Simulation summary

Crystal	Symmetry	System	Functional	Calculated energy band gap [eV]	measured
Hf<sub>2</sub>ZrTiO<sub>8</sub>	P-42m, tetragonal	-	hybrid DFT (HSE06)	5.1	-
AuInCl<sub>4</sub>	C2/m, monoclinic	-	B3LYP	2.2	-
SrZrO<sub>3</sub> (strontium zirconium trioxide)	Imma, orthorhombic	strained +1.2% in shear between [010] and [001]	DFT (PBE)	3.7	-
forsterite (Mg2SiO4)	Pnma	at 3 GPa	HSE06@PBE	6.8	Mg2SiO4 (forsterite, Pnma) at ambient pressure: band gap 8.7 eV (300 K, normal-incidence specular reflectance)
Cu<sub>6</sub>InSn	P4/mmm, tetragonal	-	PBE+D3(BJ)	0.0	-
Ga<sub>2</sub>PBr	R3m, rhombohedral	-	rSCAN	1.5	-
ZrTi<sub>3</sub>N<sub>4</sub>	P4/mmm, tetragonal	-	PW91	0.0	-
In<sub>2</sub>AlSbAs<sub>2</sub>	P3m1, trigonal	-1.6% biaxial strain parallel to (0001)	DFT (r2SCAN)	0.0	-